Simulation summary

r2SCAN ΔSCF on r2SCAN+rVV10 geometries run on non-crystalline SiO2 carrying 4.1 OH per nm² of surface, Ru atom (bonded to 2 O of the surface) of the adsorbed product of the step O-H* + O-Ru(C5H5)* → (O)2Ru* + CpH (earlier: RuCp2 binds at O-H and loses Cp as CpH), coverage 0.69 per nm² (remark: not checked against measurements; one small patch, and a learned potential made the glass; the surface is metastable, as it has a lower form; the product may have lower forms; about the mean of a spin-split line; functionals disagree widely; less sure for a transition metal in a compound) finished: initial-state part of the Ru 3d5/2 shift (relative to Ru bonded to 10 C in gaseous RuCp2) = 3.01 eV
DFT-PBEsol run on monoclinic HfO2(001) after amination, bearing bridging NH2 at 3.8 nm⁻² and bridging OH at 3.8 nm⁻², band of the bend of NH bonded to two Hf and Mo (the lower in wavenumber of 2 such; one mode per cell) at the reacting site after the step N-H* + MoO2Cl2 → N-MoO2Cl* + HCl, 1.1 nm² cell (remark: not checked against measurements; the product may have lower forms; rough, from few k-points) finished: infrared intensity (per cell, summed over both in-plane directions) = 450 km/mol